DFT results

With harmonic transition-state theory on RPBE//rev-vdW-DF2, we obtain for the reaction cyclo[C(O)CCCHCHCH]* → CCCHCHCHCO* on Ir(100) a log₁₀ of the forward rate constant k_f (s⁻¹) at 200 °C of 6.1, a log₁₀ of the forward rate constant k_f (s⁻¹) at 300 °C of 7.3, a log₁₀ of the forward rate constant k_f (s⁻¹) at 400 °C of 8.2 and a log10(k_rev/s⁻¹) at 300 °C of 3.4.

With harmonic transition-state theory on RPBE//rev-vdW-DF2, we obtain for the reaction HI* + O* → OH* + I* on Al/Cu-terminated θ-CuAl2(101) a log10 of the forward rate constant in s⁻¹ at 200 °C, per site at unit coverages of 9.8, a log10 of the forward rate constant in s⁻¹ at 300 °C, per site at unit coverages of 10.1, a log10 of the forward rate constant in s⁻¹ at 400 °C, per site at unit coverages of 10.3 and a log10(k_rev/s⁻¹) at 300 °C, per site at unit coverages of 0.4.

Calculations on the reaction Ru(C2H5)Cp(CO)2* + O* → Ru(CH3CH)Cp(CO)2* + OH* on Ru(0001) precovered with 7.5 O per nm² (1.59 nm² surface supercell) with harmonic transition-state theory on optB88-vdW//rev-vdW-DF2 (remark: the same calculation in rev-vdW-DF2 missed its lab check on clean surfaces' barriers; an adsorbed state may be short-lived; may be too fast, as any rise to the separated fragments isn't counted) yield a log10 of the forward rate constant in s⁻¹ at 200 °C, per site at unit coverages of -3.2, a log10 of the forward rate constant in s⁻¹ at 300 °C, per site at unit coverages of -0.5 and a log10 of the forward rate constant in s⁻¹ at 400 °C, per site at unit coverages of 1.4.

With harmonic transition-state theory on r²SCAN+rVV10//rev-vdW-DF2, we obtain for the reaction MoH2Cp2* → MoHCp2* + H* on Mo(110) precovered with 11.4 H per nm² (1.75 nm² cell) (remark: the same calculation in rev-vdW-DF2 missed its lab check on clean surfaces' barriers; an adsorbate's ring lies on the surface, and has nearly left its metal; an adsorbed state may be short-lived; may be too fast, as any rise to the separated fragments isn't counted) a log₁₀ of the forward rate constant k_f (s⁻¹) at 200 °C of 11.8, a log₁₀ of the forward rate constant k_f (s⁻¹) at 300 °C of 12.1 and a log₁₀ of the forward rate constant k_f (s⁻¹) at 400 °C of 12.3.

Calculations on the fragmentation of surface-bound Rh(CH2CHCH2)3 into surface-bound Rh(CH2CHCH2)2 and CH2CHCH2 on the (111) face of rhodium initially covered by 1.9 CH2CHCH2/nm² (1.57 nm² surface supercell) with harmonic transition-state theory on r²SCAN+rVV10//rev-vdW-DF2 (remark: the same calculation in rev-vdW-DF2 missed its lab check on clean surfaces' barriers; the barrier may be far too high, as the path may not begin at the reactant's lowest pose; DFT didn't follow the whole path; the slab's lower magnetic state isn't used; may be too fast, as any rise to the separated fragments isn't counted) yield a log₁₀ of the forward rate constant k_f (s⁻¹) at 200 °C of 3.7, a log₁₀ of the forward rate constant k_f (s⁻¹) at 300 °C of 5.4 and a log₁₀ of the forward rate constant k_f (s⁻¹) at 400 °C of 6.5.

Calculations on MoBr2* + H* → MoBr* + HBr* on the Si-terminated (10-11) surface of hexagonal MoSi2 with harmonic transition-state theory on rev-vdW-DF2 (remark: this method missed its lab check on barriers) yield a log10 of the forward rate constant in s⁻¹ at 200 °C, per site at unit coverages of -0.3, a log10 of the forward rate constant in s⁻¹ at 300 °C, per site at unit coverages of 2.1, a log10 of the forward rate constant in s⁻¹ at 400 °C, per site at unit coverages of 3.8 and a log10(k_rev/s⁻¹) at 300 °C, per site at unit coverages of 11.9.

With harmonic transition-state theory on optB88-vdW//rev-vdW-DF2, we obtain for the surface reaction Al(C2H5)2* + RuCl4* ⟶ Al(C2H5)2Cl* + RuCl3* on the Al/Ru-terminated RuAl(110) slab (remark: the same calculation in rev-vdW-DF2 missed its lab check on barriers) a log10 of the forward rate constant in s⁻¹ at 200 °C, per site at unit coverages of 7.2, a log10 of the forward rate constant in s⁻¹ at 300 °C, per site at unit coverages of 8.1, a log10 of the forward rate constant in s⁻¹ at 400 °C, per site at unit coverages of 8.8 and a log10(k_rev/s⁻¹) at 300 °C, per site at unit coverages of 9.9.